Task: estimate the HSE06 result for substitutional Sn on the O site in freestanding SnO monolayer (remark: the same atoms are lower as another defect; an unsure charge correction; such values missed their lab check).
Answer: trap level E$_{t}$ − E$_{v}$ (+2/+1) 0.33 eV, trap depth E$_{c}$ − E$_{t}$ (+2/+1) 3.66 eV and charge-state transition energy E(+2/+1) on the absolute vacuum scale -5.77 eV

Task: estimate the harmonic transition-state theory on r2SCAN+rVV10//rev-vdW-DF2 result for the reaction SiN(CH3)2* + H* → HN(CH3)2* + Si* on Ni-terminated δ-Ni2Si(100) (axes b < a < c) (remark: the same calculation in rev-vdW-DF2 missed its lab check on barriers; the surface itself rearranges).
Answer: log10(k$_{rev}$/s⁻¹) at 300 °C, per site at unit coverages -1.7

Q: What does r2SCAN with HSE06 band edges give for a Ru interstitial defect in B-tantalum pentoxide (remark: a lower state may be missing; less sure for a partly filled d or f shell; an unsure finite-size correction; the host's gap is unsure)?
A: The trap level E$_{t}$ − E$_{v}$ (+5/+4) is 1.63 eV and the trap depth E$_{c}$ − E$_{t}$ (+5/+4) is 3.11 eV.

Q: What does PBE0-D3(BJ) give for the gas-phase reaction Fe(Me-amd)2 → Fe(Me-amd) + Me-amd (Me-amd: N,N'-dimethylacetamidinato) (remark: a ground state's spin is unsure)?
A: The d$_{min}$(Fe-N) to the leaving ligand in the reactant is 2.034 Å, the r$_{max}$(Fe–N), leaving ligand, reactant is 2.037 Å, the Wiberg-Mayer bond order to the leaving group (total) is 0.69, the q$_{Bader}$(leaving ligand) in the reactant is -0.66 e and the vertical bond dissociation energy, electronic energy only is 418 kJ mol⁻¹.

Q: What does DD-PBE0 give for one added water molecule (whole or as two hydroxyls) in amorphous In-Ga-Zn oxide (In:Ga:Zn = 5:1:6) (at a site beside a void where it rests at charge 0 as a whole molecule, with O bonded to Zn at 2.05 Å, Zn at 2.29 Å, Fermi level at the conduction band minimum, against water vapour) (remark: a learned potential made the glass; not checked against measurements, and a related check on crystals missed; without dispersion; one site in one model)?
A: The E$_{f}$ (q = 0) is -1.08 eV.

Task: estimate the r²SCAN result for Y-substituted wurtzite AlN (16.7% of all cation sites) with substitution limited to every second c-plane cation layer (variable-cell relaxation to zero stress, Al$_{40}$Y$_{8}$N$_{48}$ supercell).
Answer: ε$_{11}$^S (static, ⊥ c) 9.35 and ε$_{zz}$ (static, z ∥ c) at constant strain 10.36

Q: What does RPBE//r2SCAN+rVV10 give for the etch step (*Si)SiH3 + H(g) → *Si• + SiH4(g) (H• breaking the last Si-Si back bond; once the site has reacted with 2 H2) on (2×1)-reconstructed Si(100) carrying one H on every dimer atom (1.18 nm² surface cell) (remark: r2SCAN+rVV10 missed its lab check on barriers; no saddle was found; semilocal DFT tends to lower or remove radicals' barriers)?
A: The overall activation barrier including product desorption (maximum energy increase from any state to a subsequent one) is 0.00 eV.

Q: What does HSE06 give for near-interfacial V_O defect with one N atom added, a-HfO$_{2}$ on a-In$_{3}$GaZn$_{2}$O$_{8}$ (in the amorphous HfO$_{2}$, 0.1 Å away from interface 1) (remark: one site in one model; this method missed its lab check)?
A: The 14N isotropic hyperfine interaction at the main spin-bearing atom, charge state 0 is 21.5 MHz.

Task: estimate the RPBE on rescaled rev-vdW-DF2 geometries result for a single substitutional Ga impurity in the surface plane of Cu(111) (remark: the same calculation in rev-vdW-DF2 missed its lab check on pure metals).
Answer: ΔE$_{sub}$ (Ga from GaH$_{3}$(g) − 3/2 H$_{2}$(g), Cu to Cu(s)) -1.85 eV and impurity segregation energy, E(this site) − E(same site type 4.1 Å deep) -0.34 eV

Q: What does r²SCAN give for the fcc Cu(111) / AlNi-terminated Cmmm Ni5Al3(001) junction (listed from the bottom up, matched at 14:3 surface cells, strained by up to 2.5%, close-packed rows parallel) (remark: this method missed its lab check; an idealized interface; it has moments that may be an artifact)?
A: The work of adhesion between bottom Cu and top Ni$_{5}$Al$_{3}$ is 3.00 J/m^2.

Q: What does harmonic transition-state theory on optB88-vdW//rev-vdW-DF2 give for H–O bond scission of OH* to H* + O* over the Co/Si termination of CoSi(100) (remark: the same calculation in rev-vdW-DF2 missed its lab check on barriers)?
A: The log10(k$_{1}$/s⁻¹), forward step, T = 200 °C is 2.0, the log10(k$_{1}$/s⁻¹), forward step, T = 300 °C is 3.9, the log10(k$_{1}$/s⁻¹), forward step, T = 400 °C is 5.3 and the log10(k$_{rev}$/s⁻¹) at 300 °C, per site at unit coverages is 4.5.

Q: What does r²SCAN give for the C–C complex (C$_{Si}$–C$_{N}$) in β-silicon nitride (charge -3, C1 symmetry, local vibrational mode: the highest of 2 found about its light atoms, mainly a stretch of C-C) (remark: further local modes may be missing)?
A: The vibrational frequency in the harmonic approximation is 1458 1/cm and the ω$_{harm}$ (both defect ¹²C → ¹³C) is 1402 1/cm.

Task: estimate the ωB97M-V//ωB97X-D3(BJ) result for the gas-phase dissociative ionization e⁻ + Ta(OEt) → Ta⁺ + OEt + 2 e⁻ (remark: not checked against measurements; an atom's spin-orbit lowering may be too small; a structure keeps a stray imaginary mode).
Answer: minimum energy thermochemically required for the reaction at 0 K 11.92 eV

Q: What does optB88-vdW//r2SCAN+rVV10 give for the reaction O-H* + HfCl4 → O-HfCl3* + HCl at a full inhibitor layer of butyltrihydroxysilane (bound by Si(nBu)(OH)3 + H* → SiC4H11O2* + H2O; 2.8 per nm²), less one molecule per cell, on amorphous SiO2 with 4.1 OH per nm² (1.45 nm² cell) (remark: not checked against measurements; one patch of a glass that a learned potential made; the slab has a lower form)?
A: The reaction energy from the separated reactants to the adsorbed products is -1.54 eV and the reaction energy between isolated reactants and isolated products is -1.12 eV.

Task: estimate the r2SCAN+rVV10 result for monoclinic (P21/c) HfO2 with Al on 6.25% of the cation sites and P on 6.25% of the cation sites (stress-free, one quasi-random Hf28Al2P2O64 cell) (remark: not checked against measurements).
Answer: minimum pseudocubic lattice parameter 5.103 Å, length of the middle pseudocubic axis 5.132 Å and largest pseudocubic lattice parameter 5.306 Å

Q: What does collision theory for hard spheres 5 Å across give for the oxidative addition reaction Ru(CO)$_{3}$ + Si$_{2}$H$_{6}$ → Ru(SiH$_{3}$)$_{2}$(CO)$_{3}$ in the gas phase (remark: not checked against measurements; no saddle was found, and the real rate may be far lower; may be far slower at low pressure)?
A: The decadic logarithm of an upper limit on the reaction rate constant in cm³ per molecule per second at 100 °C in the high-pressure limit is -9.5, the decadic logarithm of an upper limit on the reaction rate constant in cm³ per molecule per second at 200 °C in the high-pressure limit is -9.4, the decadic logarithm of an upper limit on the reaction rate constant in cm³ per molecule per second at 300 °C in the high-pressure limit is -9.4 and the decadic logarithm of an upper limit on the reaction rate constant in cm³ per molecule per second at 400 °C in the high-pressure limit is -9.4.